DFT results

Q: What does r²SCAN give for K$_{3}$AgC$_{4}$N$_{4}$ [R3c]?
A: The minimum optical phonon frequency ω$_{min}$ at the Γ point (imaginary modes negative) is 41.28 cm⁻¹, the average ε$_{∞}$ is 2.399, the direction-averaged n(0) is 1.549 and the extraordinary minus ordinary refractive index is -0.010.